PSBr (P21/c) | r²SCAN+D4 | enthalpy of formation: -0.28 eV/atom
tetragonal Mg6GeN2Se (P4/mmm, #123) | hybrid DFT (HSE06) | enthalpy of formation: -0.75 eV/atom
hexagonal BiTaS2 (P6_3/mmc, #194) | DFT (r2SCAN) | enthalpy of formation: -0.90 eV/atom
NaSn (Cmcm) | DFT (r2SCAN) | enthalpy of formation: -0.21 eV/atom [measured: NaSn (I41/acd): formation enthalpy -12 kcal/mol (298 K)]
hexagonal KAgSe (P6_3/mmc, #194) | r²SCAN+rVV10 | enthalpy of formation: -0.80 eV/atom
CsRbSnO2 (P21/m) | r²SCAN+rVV10 | enthalpy of formation: -1.55 eV/atom
MgNb2MoH4 (P4/mmm) | DFT (r2SCAN) | enthalpy of formation: -0.19 eV/atom
cubic Cs2CuScI6 (Fm-3m, #225) | r²SCAN+rVV10 | enthalpy of formation: -1.30 eV/atom